Calculated properties

Formula, Case, Functional, Remark, Ligand uptake energy (negative = exothermic) [eV]
fluorinated (-111) surface of monoclinic ZrO2 with 18.0 F atoms per nm², "reaction ZrCl3* + F* + SiCl4(g) → ZrCl4* + SiFCl3(g) at a top Zr atom (originally bonded to 6 F; already out on the surface, 6.4 Å from its lattice site), rebuilt surface, 1.33 nm² simulation cell", RPBE//r2SCAN+rVV10, "not checked against measurements; a state may be metastable; the surface has many rebuilt forms, and lower ones may exist; the surface is metastable, as it has a lower form", 0.37
"fluorinated rutile SnO2(110), with 9.3 F per nm²", "reaction Sn* + F* + Hdmae(g) → Sn(dmae)* + HF(g) (dmae = 2-dimethylaminoethoxide) at a top Sn atom (originally bonded to 5 O and 1 F), 1.29 nm² cell", HSE06-D3(BJ)//r2SCAN+rVV10, not checked against measurements; a ligand is more a radical than an anion; a state may be metastable; its electronic state is in doubt; sensitive to the slab's thickness, -0.50
β-ZrF4(100) carrying one extra ZrF4 formula unit, "reaction ZrBr2* + F* + HBr(g) → ZrBr3* + HF(g) at the added Zr atom (originally bonded to 6 F), 1.54 nm² supercell", rev-vdW-DF2//r2SCAN+rVV10, not checked against measurements; a state may be metastable, 0.14
(01-12) surface of InF3, "reaction In* + F* + CH3SH(g) → In(SCH3)* + HF(g) at a top In atom (originally bonded to 6 F), 1.17 nm² supercell", RPBE//r2SCAN+rVV10, not checked against measurements, -0.06
ScF3(100) at its fivefold site, "reaction Sc(OH)2* + F* + H2O(g) → Sc(OH)3* + HF(g) at a top Sc atom (originally bonded to 5 F), 1.62 nm² cell", RPBE//r2SCAN+rVV10, not checked against measurements; includes a rearrangement of the surface, 0.67
six-coordinated surface site of GaF3(01-12), "reaction Ga(C2H5)2* + F* + Zn(C2H5)2(g) → Ga(C2H5)3* + ZnF(C2H5)(g) at a top Ga atom (originally bonded to 6 F), 2.01 nm² supercell", HSE06-D3(BJ)//r2SCAN+rVV10, not checked against measurements; a state may be metastable, -0.08
(-111) surface of HfF4, "reaction Hf* + F* + Zn(C2H5)2(g) → Hf(C2H5)* + ZnF(C2H5)(g) at a top Hf atom (originally bonded to 6 F), 1.78 nm² supercell", RPBE//r2SCAN+rVV10, not checked against measurements, 1.48
"α-AlF3(01-12), six-coordinated site", "reaction Al(NMe2)2* + F* + Ga(NMe2)3(g) → Al(NMe2)3* + GaF(NMe2)2(g) at a top Al atom (originally bonded to 6 F), 1.92 nm² supercell", ωB97M-V//r2SCAN+rVV10, not checked against measurements; a state may be metastable, 0.47
β-ZrF4(100) carrying one extra ZrF4 formula unit, "reaction Zr(dmae)2* + F* + Hdmae(g) → Zr(dmae)3* + HF(g) (dmae = 2-dimethylaminoethoxide) at the added Zr atom (originally bonded to 6 F), 1.54 nm² supercell", RPBE//r2SCAN+rVV10, not checked against measurements, 1.60
(111) surface of CaF2, "reaction Ca* + PMe3(g) → Ca(PMe3)* at a top Ca atom (originally bonded to 7 F), 1.52 nm² supercell", rev-vdW-DF2//r2SCAN+rVV10, not checked against measurements, -0.54
adsorbate-free α-Al2O3(0001), "reaction AlCl3(THF)* + THF(g) → AlCl3(THF)2* at a top Al atom (originally bonded to 3 O), 1.37 nm² supercell", rev-vdW-DF2//r2SCAN+rVV10, not checked against measurements; a state may be metastable; crowded by its periodic images, -0.83